First-principles data

gaseous GaCl3(NCMe), NCMe: acetonitrile
functional: PBE0-D3(BJ)
dipole moment: 9.51 D
HOMO energy: -8.34 eV
computed HOMO-LUMO gap: 7.09 eV
zero-point energy: 133.7 kJ/mol
standard entropy at 298 K: 430 J/(mol K)
harmonic wavenumber of the strongest infrared band: 429 cm-1

gas-phase reaction AlCl2(Me-amd) → AlCl(Me-amd) + Cl, Me-amd: N,N'-dimethylacetamidinato
functional: a collision-limit estimate on r²SCAN-D4//PBE0-D3(BJ)
remark: not checked against measurements; a structure keeps a stray imaginary mode
log10 of an upper bound on the high-pressure rate constant in s⁻¹ (200 °C): -39.3
log10 of an upper bound on the high-pressure rate constant in s⁻¹ (300 °C): -29.4
log10 of an upper bound on the high-pressure rate constant in s⁻¹ (400 °C): -22.5

sinoite (N2OSi2), vacancy-vacancy pair (V_O–V_Si), charge 0, spin 1, about C1 symmetry, nucleus: N with 2 Si at 1.65 to 1.66 Å, 3.04 Å from the atom with the most spin
functional: PBEsol on HSE06 geometries
remark: the ground state is unsure
isotropic ¹⁴N hyperfine coupling a: 29.2 MHz
axial ¹⁴N hyperfine coupling b (A∥ = a + 2b): 6.36 MHz
quadrupole coupling eQVzz/h of ¹⁴N: -2.16 MHz
net spin on the atom (in its Voronoi cell): 0.295 electrons

PH3 adsorbed on Si0.5Ge0.5(100)-(2×1), with one H on each dimer atom, coverage 0.82 per nm², intact
functional: HSE06-D3//r²SCAN+rVV10
remark: not checked against measurements; one random arrangement of the alloy
adsorption energy (negative if bound): -0.34 eV

Si4O5N2 in the amorphous state, one HF molecule, bottleneck site of one cell, centred 2.16 Å from the nearest atom of the original gas-free glass, encircled by 6 Si, 3 N and 3 O ring atoms, nearest contact hydrogen to nitrogen at 1.48 Å
functional: PBE0-D3(BJ) on r²SCAN+rVV10 geometries
remark: not checked against measurements; a learned potential made the glass; for the intact gas, which may also react with the glass
barrier to permeation (highest point of the easiest path through the glass, relative to the free gas): 0.71 eV
barrier to diffusion (highest point of the easiest path through the glass, relative to the lowest site): 1.28 eV

gaseous BHEt2, name: diethylborane
functional: CCSD(T)//ωB97X-D3(BJ)
vertical ionization energy: 10.66 eV
adiabatic ionization energy: 9.69 eV

Sr3Ti2O7:La,Sc (RP structure, 1 La_Sr and 1 Sc_Ti per 2 f.u.), relaxed to zero stress, lowest-energy configuration sampled, SG P1
functional: DD-PBE0 on r²SCAN+rVV10 geometries
remark: not checked against measurements
computed band gap: 3.53 eV

Nb grain boundary (bcc, Σ25, symmetric tilt, rotation axis [001], plane (430))
functional: r2SCAN
remark: not checked against measurements; may depend on the cell's size
work of separation to the crystal's plain, relaxed faces: 3.91 J/m²

amorphous In-Ga-Zn oxide (In:Ga:Zn = 3:1:2), In atom (neighbours O at 2.12, 2.17, 2.18, 2.22, 2.29 and 2.56 Å; nearest metal Zn at 3.09 Å; 3.07 Å from the defect) at interstitial H (charge 0; as H on metal; nearest metals In at 2.4 Å, Zn at 2.7 Å, Zn at 2.8 Å, Zn at 3.0 Å and In at 3.1 Å)
functional: LAK on r²SCAN geometries
remark: a learned potential made the glass; the structure isn't a minimum in HSE06; the isotropic part lacks core polarization; this form is never the stable one in HSE06
isotropic ¹¹⁵In hyperfine coupling: -28.0 MHz
principal ¹¹⁵In hyperfine value (smallest in size): -27.1 MHz
principal ¹¹⁵In hyperfine value (middle in size): -27.8 MHz
principal ¹¹⁵In hyperfine value (largest in size): -29.0 MHz

splitting of surface-bound HF into adsorbed fluorine and hydrogen atoms on Rh(111)
functional: rev-vdW-DF2
F-H distance in the transition state (breaking bond): 1.39 Å
magnitude of the transition state's imaginary frequency (rigid slab): 753 cm-1
net Bader charge on the adsorbate in the transition state: -0.38 e
zero-point correction to the forward barrier: -0.14 eV

amorphous HfO2 film on amorphous SiO2, O vacancy with added F (charge +1; 0.1 Å into the amorphous HfO2 from the interface; nearest its centre are F at 0.0 Å, Si at 1.6 Å and Hf at 2.3 Å) in a stack
functional: PBEsol on HSE06 geometries
remark: atoms' shifts narrowly missed their lab check; one small model of the interface
initial-state O 1s binding-energy shift caused by the defect (one atom 3.5 Å from the defect's centre, the lower in value of 2 sorts there): 0.16 eV
initial-state O 1s binding-energy shift caused by the defect (one atom 3.5 Å from the defect's centre, the higher in value of 2 sorts there): 0.38 eV
initial-state Hf 4f binding-energy shift caused by the defect (one atom 3.5 Å from the defect's centre): 0.07 eV
initial-state O 1s binding-energy shift caused by the defect (one atom 3.6 Å from the defect's centre): 0.19 eV

reaction RuCp2* → Ru(cyclo[CCHCHCHCH])(Cp)* + H* on Ru(0001) precovered with 3.8 NH per nm², supercell area of 1.59 nm²
functional: harmonic transition-state theory on r²SCAN+rVV10//rev-vdW-DF2
remark: the same calculation in rev-vdW-DF2 missed its lab check on clean surfaces' barriers; may be too fast, as any rise to the separated fragments isn't counted
log10 of the forward rate constant in s⁻¹ (200 °C): 11.2
log10 of the forward rate constant in s⁻¹ (300 °C): 11.5
log10 of the forward rate constant in s⁻¹ (400 °C): 11.7

Mo(110)/a-SiO2/Mo(110) (+1.8 O/nm²), O atom (bonded to 1 Si at 1.60 Å and 1 Mo at 1.95 Å with an angle of 151°; 2.0 Å into the amorphous SiO2 from the electrode's outer plane) in a stack
functional: r2SCAN
remark: one small model of the interface; the stack has a lower, rebuilt form
Bader charge of O (ground state): -1.46 e
gain of electrons on the atom with a core hole (in the bands within about 1 eV of the Fermi level): -0.04

β-CSi, manganese-on-silicon substitution, charge state +1, 2 unpaired electrons, free-carrier scattering neglected, defect concentration 1 × 10²⁰ cm⁻³
functional: HSE06 (partly with r²SCAN force constants) + T-matrix and Boltzmann transport
remark: the same calculation in r2SCAN missed its lab check on dopants that give free carriers; leaves out scattering by the defect's spin or reorientation; may not be converged in the phonon mesh; from a small supercell, whose images affect the defect strongly
lattice thermal conductivity at 300 K (with only the defect's mass change): 342 W/(m K)

the gas-phase reaction RuF4 → RuF3 + F
functional: a collision-limit estimate on PBE0-D3(BJ) with Lindemann falloff
remark: not checked against measurements
log10 of an upper bound on the rate constant in s⁻¹ (300 °C, in 100 Pa of N2): -15.3

Si(100)-(2×1), with one H on each dimer atom, etch step H(g) → H (on the site's own Si), with the surface's Ge-Si parted (the first reaction of H• near the Si-Si back bond of (*Ge)(*Si)(*SiH)SiH; Ge in place of one of the site's Si neighbours), 1.18 nm² cell
functional: RPBE//r²SCAN+rVV10
remark: not checked against measurements
reaction energy (from the separated reactants to the product): -1.03 eV